Within RPA@r²SCAN, Hf$_{2}$Ti$_{4}$PdSb in No. 6 is found to have a formation energy of -0.3 eV/atom.
Within GGA-PBEsol, stishovite (silicon(IV) oxide) is found to have a formation energy of -2.7 eV/atom. Experiment gives it a formation enthalpy of -874.4 kJ/mol, or -3.0207 eV/atom (stishovite, 298 K).
Within vdW-DF-cx, Ti5Pd in Cmmm (remark: doubtful: it includes the strain energy of another functional's geometry) is found to have a formation energy of -0.2 eV/atom.
Within r²SCAN+rVV10, MoCoGe$_{4}$ in No. 26 (remark: doubtful: it includes the strain energy of another functional's geometry) is found to have a formation energy of 0.0 eV/atom.
Ca$_{5}$RhPd$_{4}$ in No. 123 was studied in rev-vdW-DF2 (remark: doubtful: it includes the strain energy of another functional's geometry), where its formation energy equals -0.6 eV/atom.
Within DFT-LDA, Cu$_{3}$AgCd$_{2}$Ge$_{2}$Se$_{4}$Te$_{4}$ in No. 1 (remark: doubtful: it includes the strain energy of another functional's geometry) is found to have a formation energy of -0.1 eV/atom.
Within HSE06 hybrid DFT, Hf2CN4 in P-3m1 is found to have a formation energy of -1.2 eV/atom.
Within PET-OMat-S (machine-learned potential), YAgTe2 in P-421m is found to have a formation energy of -0.9 eV/atom.
Within GGA-PBEsol, MgLaPd2 in R-3m is found to have a formation energy of -0.7 eV/atom.
Within r2SCAN meta-GGA, PdZrSb$_{2}$ in No. 129 is found to have a formation energy of -0.6 eV/atom.
Within r²SCAN+D3(BJ)-ATM, KInGe$_{2}$O$_{6}$ in No. 15 is found to have a formation energy of -1.9 eV/atom.
Within SevenNet-0 (machine-learned potential), Zr$_{5}$MnSb$_{2}$ in No. 140 is found to have a formation energy of -0.5 eV/atom.